Calculated properties

According to r²SCAN, the 237Np Mössbauer effect in NaLi2NpO4 in I-4m2 has a Np Mössbauer isomer shift with respect to NpAl2 of -35 mm/s.
At the r2SCAN+rVV10 level, the 237Np Mössbauer spectrum of TlNpH2Cl8 in P-1 shows a Np Mössbauer isomer shift with respect to NpAl2 of -27 mm/s.
At the r2SCAN+rVV10 level, the 237Np Mössbauer spectrum of Cs3LiNp3Se8 in R-3m shows a Np Mössbauer isomer shift with respect to NpAl2 of 0.00 mm/s.
At the r2SCAN+rVV10 level, the 237Np Mössbauer effect in Ba2NpS4 in Pbam shows a Np Mössbauer isomer shift with respect to NpAl2 of -2 mm/s.
According to r²SCAN, the 237Np Mössbauer effect in Ba2AcNpO6 in P2_1/c has a Np Mössbauer isomer shift with respect to NpAl2 of -38 mm/s.
According to r²SCAN, the 237Np Mössbauer spectrum of KNpO2(CO3) in P63/mmc has a Np Mössbauer isomer shift with respect to NpAl2 of -17 mm/s.
According to r2SCAN+rVV10, the 237Np Mössbauer spectrum of Hg2NpO4 in P-1 has a Np Mössbauer isomer shift with respect to NpAl2 of -53 mm/s.
At the r²SCAN level, the 237Np Mössbauer spectrum of HgNp(PO4)2 in C2/m shows a Np Mössbauer isomer shift with respect to NpAl2 of -8 mm/s.
According to r2SCAN+rVV10, the 237Np Mössbauer spectrum of Li4Sc3NpTe8 in R-3m has a Np Mössbauer isomer shift with respect to NpAl2 of 20 mm/s.
According to r²SCAN, the 237Np Mössbauer spectrum of K4NpPu3O8 in R-3m has a Np Mössbauer isomer shift with respect to NpAl2 of 21 mm/s.
At the r²SCAN level, the 237Np Mössbauer effect in Na2Rh2NpS6 in C2/m shows a Np Mössbauer isomer shift with respect to NpAl2 of -5 mm/s.
At the r2SCAN+rVV10 level, the 237Np Mössbauer effect in LiNpI6 in P-31m shows a Np Mössbauer isomer shift with respect to NpAl2 of -9 mm/s.